## Fm3̄m YP(100)/Pnnm OsAs₂(101) contact
r2SCAN+rVV10 with HSE06 band edges results
remark: this method failed a lab check: a barrier's change between two metals on one substrate
electron barrier height: 0.74 eV
hole barrier height: 0.52 eV

## P-6m2 WN(0001) on Pm-3m Ca3SnO(110)
r2SCAN+rVV10 with HSE06 band edges results
remark: this method failed a lab check: a barrier's change between two metals on one substrate
electron barrier height: 0.62 eV
hole barrier height: -0.38 eV

## TiP on CdSe(0001)
r2SCAN with HSE06 band edges results
remark: this method failed its lab check
electron barrier height: -0.25 eV
hole barrier height: 1.66 eV

## Hf₂Cu on a 3C-SiC(001) substrate
r2SCAN with HSE06 band edges results
remark: this method failed its lab check
electron barrier height: 0.00 eV
hole barrier height: 2.23 eV

## Cl interstitial at the NiGe/Ge interface with NiGe(101) ∥ Ge(111), 1.79×10¹⁴ cm⁻²
HSE06 results
remark: another sort of site lies lower; a lone dopant may differ; an idealized interface; the same calculation in r2SCAN failed its lab check
Schottky barrier height for electrons, φBn: 0.61 eV
p-type SBH: 0.14 eV

## Hf2Ga on Ge(110)
r2SCAN with HSE06 band edges results
remark: this method failed its lab check
electron barrier height: 0.67 eV
hole barrier height: -0.02 eV

## Na(110)/TiO2-ended cubic perovskite-type SrTiO₃(001) interface
r2SCAN+rVV10 with HSE06 band edges results
electron barrier height: -0.16 eV

## Pd(111)/ilmenite-type MgTiO₃(101̄4) interface
r2SCAN+rVV10 with HSE06 band edges results
electron barrier height: 1.68 eV

## BeCo on a Si(110) substrate
r2SCAN with HSE06 band edges results
remark: this method failed its lab check
electron barrier height: 0.49 eV
hole barrier height: 0.63 eV

## Pm3̄m ThTe(100)/P2/c InNbO₄(110) contact
r2SCAN+rVV10 with HSE06 band edges results
remark: this method failed a lab check: a barrier's change between two metals on one substrate
electron barrier height: 0.37 eV
hole barrier height: 4.49 eV

## Fm3̄m Pd(111)/R32 Ga₇Te₁₀(011̄2) contact
r2SCAN+rVV10 with HSE06 band edges results
remark: this method failed a lab check: a barrier's change between two metals on one substrate
electron barrier height: 0.89 eV
hole barrier height: 0.59 eV

## S_As substitutional defect at the interface between Au(001) and GaAs(001), 1.56×10¹⁴ cm⁻²
HSE06 results
remark: a lone dopant may differ; an idealized interface; the same calculation in r2SCAN failed its lab check on Si and Ge
Schottky barrier height for electrons, φBn: 0.49 eV
p-type SBH: 0.86 eV

## P63/mmc PtSb(10-11) on F-43m ZnTe(110)
r2SCAN+rVV10 with HSE06 band edges results
remark: this method failed a lab check: a barrier's change between two metals on one substrate
electron barrier height: 1.26 eV
hole barrier height: 0.77 eV

## PtPb4 on Ge(111)
r2SCAN with HSE06 band edges results
remark: this method failed its lab check
electron barrier height: 0.62 eV
hole barrier height: 0.03 eV

## V2C on Ge(111)
r2SCAN with HSE06 band edges results
remark: this method failed its lab check
electron barrier height: 0.55 eV
hole barrier height: 0.11 eV

## Si₀.₉Al₀.₁O₀.₇₈N₀.₇₈/4H-SiC heterojunction
r2SCAN with hybrid band edges results
remark: a learned potential made the glass; this method failed a lab check: barrier for electrons
conduction band discontinuity ΔEc (positive if higher in Si₀.₉Al₀.₁O₀.₇₈N₀.₇₈): 2.324 eV

## Pm3̄m ZrIr₃(100)/P4₂/mnm MgF₂(110) contact
r2SCAN+rVV10 with HSE06 band edges results
remark: this method failed a lab check: a barrier's change between two metals on one substrate
electron barrier height: 2.84 eV
hole barrier height: 6.79 eV

## ZrSi on a Si(001) substrate, with Ag segregated at the interface
r2SCAN with HSE06 band edges results
remark: this method failed its lab check
electron barrier height: 0.54 eV
hole barrier height: 0.58 eV

## Ni(111)/sinoite-type Si₂N₂O(110) interface
r2SCAN+rVV10 with HSE06 band edges results
electron barrier height: 4.23 eV

## YGa₂ on a N-terminated diamond(111) substrate
r2SCAN with HSE06 band edges results
remark: this method failed its lab check
electron barrier height: 0.51 eV
hole barrier height: 4.79 eV

## NbPtSi on an AlGaN₂(0001) substrate
r2SCAN with HSE06 band edges results
remark: this method failed its lab check
electron barrier height: 1.50 eV
hole barrier height: 2.69 eV

## Hf₅Si₃ on a Ga₂AsP(001) substrate
r2SCAN with HSE06 band edges results
remark: this method failed its lab check
electron barrier height: 1.08 eV
hole barrier height: 0.72 eV

## amorphous Ca0.6Si0.4O1.4 on monolayer WSe2
r2SCAN with hybrid band edges results
remark: a learned potential made the glass; this method failed its lab check
conduction band discontinuity ΔEc (positive if higher in Ca₀.₆Si₀.₄O₁.₄): 2.675 eV
valence band discontinuity ΔEv (positive if higher in WSe₂): 2.337 eV

## NiSb on CdTe(001)
r2SCAN with HSE06 band edges results
remark: this method failed a lab check: a barrier's change between two contacts on one III–V crystal; this method failed a lab check: a barrier's change between two nitrides or other such compounds on Si or Ge
electron barrier height: 0.75 eV
hole barrier height: 0.49 eV

## monolayer GaS on PdBi2
r2SCAN+rVV10 with HSE06 band edges results
remark: this method failed a lab check: a barrier's change between two contacts, against spectra
electron barrier height: 0.361 eV
hole barrier height: 2.914 eV

## NiGa on an InAlP₂(110) substrate
r2SCAN with HSE06 band edges results
remark: this method failed a lab check: a barrier's change between two contacts on one III–V crystal; this method failed a lab check: a barrier's change between two nitrides or other such compounds on Si or Ge
electron barrier height: 1.01 eV
hole barrier height: 1.23 eV

## Ni(001)/Ga₂O₃(011̄2) (corundum type) interface
r2SCAN+rVV10 with HSE06 band edges results
electron barrier height: 1.45 eV
measured: Ni on Ga2O3 (β): Schottky barrier for electrons = 1.1 eV (2.8e+17 carriers per cm³, n-type, H3PO4 etched, ideality factor 1.05, I-V and C-V)

## Pt_Au at the Au(001)/GaAs(001) interface, 1.56×10¹⁴ cm⁻²
r2SCAN results
remark: an idealized interface; this method failed its lab check on Si and Ge
Schottky barrier height for electrons, φBn: 0.63 eV
p-type SBH: 0.33 eV

## W on a GaSb(001) substrate
r2SCAN with HSE06 band edges results
remark: this method failed a lab check: a barrier's change between two contacts on one III–V crystal; this method failed a lab check: a barrier's change between two nitrides or other such compounds on Si or Ge
electron barrier height: 0.38 eV
hole barrier height: 0.16 eV

## NiSi₂ on a Si(001) substrate, with In segregated at the interface
r2SCAN with HSE06 band edges results
remark: this method failed its lab check
electron barrier height: 0.30 eV
hole barrier height: 0.82 eV

## Li on an O-terminated diamond(111) substrate
r2SCAN with HSE06 band edges results
remark: this method failed its lab check
electron barrier height: 4.32 eV
hole barrier height: 0.97 eV

## PtSi on CdS(0001)
r2SCAN with HSE06 band edges results
remark: this method failed a lab check: a barrier's change between two contacts on one III–V crystal; this method failed a lab check: a barrier's change between two nitrides or other such compounds on Si or Ge
electron barrier height: 0.00 eV
hole barrier height: 2.16 eV